1. CaNiRhGe$_{2}$ in No. 119: r2SCAN permittivity at 633 nm (ε1) -2.1, permittivity at 633 nm (ε2) 11
2. LiAgTcCl$_{6}$ in No. 163: r2SCAN volume 22.4 Å³ per atom
3. NiAl2GeO6 in R3: HSE06 computed band gap 5.47 eV
4. PdGeO$_{4}$ in No. 12: r2SCAN+rVV10 electron mass (at 2° from c) 0.49 m_e, electron mass (along b) 1.3 m_e, electron mass (at 2° from the normal to the bc plane) 44 m_e
5. Ca$_{2}$Rh$_{4}$PdAs$_{3}$ in No. 115: r2SCAN plasma frequency 3.03 eV, rms Fermi velocity 2.96 ×10⁵ m/s, resistivity times mean free path 17.0 ×10⁻¹⁶ Ω m², lowest plasma frequency 2.26 eV, highest plasma frequency 3.35 eV, resistivity times mean free path along best axis 14.1 ×10⁻¹⁶ Ω m²
6. Rb$_{4}$Mg$_{3}$MnF$_{12}$ in No. 229: r2SCAN+U magnetisation 0.21 T
7. LuPbH in No. 187: r2SCAN permittivity at 633 nm (ε1) 13, permittivity at 633 nm (ε2) 17
8. Tl3La2TbS6 in C2/m: r2SCAN+rVV10 electron mass (at 6° from the normal to the bc plane) 0.75 m_e, electron mass (along b) 1.3 m_e, electron mass (at 6° from c) 2.0 m_e
9. face-centered cubic neodymium: r2SCAN permittivity at 633 nm (ε1) -9.4, permittivity at 633 nm (ε2) 17
10. W$_{2}$MoSe$_{4}$S$_{2}$ in No. 156: r2SCAN+rVV10 shifted to the HSE06 gap refractive index at long wavelengths 3.45, electronic permittivity 11.9, refractive index at 589 nm 4.32, birefringence at long wavelengths 0.749, birefringence at 589 nm 1.559, onset of direct absorption at 1 per μm 1.74 eV
11. MnGa$_{2}$Se$_{4}$ (manganese gallium selenide) in No. 111: r2SCAN+rVV10 electrons per atom (filled shells, Mn 3d) 5.3, band centre from the valence band top (filled shells, Mn 3d) -2.86 eV, electrons per atom (filled shells, Ga 4s) 1.0, band centre from the valence band top (filled shells, Ga 4s) -7.47 eV, electrons per atom (filled shells, Ga 4p) 1.7, electrons per atom (filled shells, Se 4p) 4.6
12. Ti$_{4}$OS$_{8}$Cl$_{6}$ in No. 15: r2SCAN+rVV10 shifted to the HSE06 gap refractive index at long wavelengths 2.24, electronic permittivity 5.01, refractive index at 589 nm 2.38, birefringence at long wavelengths 0.028, birefringence at 589 nm 0.038, onset of direct absorption at 1 per μm 2.78 eV
13. SrMgIrZn in R3m: r2SCAN states at the Fermi level 0.48 per eV per atom
14. Cu2InAlSe2S2 in C2: r2SCAN quadrupole coupling size (Al) 1.19 MHz, highest NQR line (Al) 0.357 MHz, field gradient Vzz (Se) 12.9 ×10²¹ V/m², field gradient's asymmetry (Se) 0.93, field gradient Vzz (S) -5.55 ×10²¹ V/m², field gradient's asymmetry (S) 0.79
15. GdTa$_{3}$O$_{9}$ in No. 12: r2SCAN elastic constant (C11) 380 GPa, elastic constant (C12) 52.5 GPa, elastic constant (C13) 162 GPa, elastic constant (C22) 427 GPa, elastic constant (C23) 95.2 GPa, elastic constant (C33) 366 GPa
16. LaCo$_{2}$Si in No. 63: r2SCAN resistivity times mean free path along worst axis 39.3 ×10⁻¹⁶ Ω m², spin polarisation of current -16 %